{"formula": "CMn₃Ta₃", "sg": "#109", "xc": "r2SCAN meta-GGA", "plasma frequency [eV]": 1.36, "rms Fermi velocity [×10⁵ m/s]": 1.70, "resistivity times mean free path [×10⁻¹⁶ Ω m²]": 49.4, "lowest plasma frequency [eV]": 1.10, "highest plasma frequency [eV]": 1.48, "resistivity times mean free path along best axis [×10⁻¹⁶ Ω m²]": 42.7}
{"formula": "Ga₂LaPd₄", "sg": "#136", "xc": "r2SCAN meta-GGA", "states at the Fermi level per eV per atom of its element (La 5d)": 0.55, "states at the Fermi level per eV per atom of its element (La 4f)": 0.089, "states at the Fermi level per eV per atom of its element (Pd 4d)": 0.20, "states at the Fermi level per eV per atom of its element (Ga 4s)": 0.047, "states at the Fermi level per eV per atom of its element (Ga 4p)": 0.48}
{"formula": "ordered Mg₀.₅Zn₀.₅Al₂", "sg": "#47", "xc": "r2SCAN meta-GGA", "states at the Fermi level [per eV per atom]": 0.37}
{"formula": "In₅KS₈", "sg": "#12", "xc": "r2SCAN meta-GGA", "field gradient Vzz (K) [×10²¹ V/m²]": -1.25, "field gradient's asymmetry (K)": 0.22, "quadrupole coupling size (K) [MHz]": 1.83, "highest NQR line (K) [MHz]": 0.922}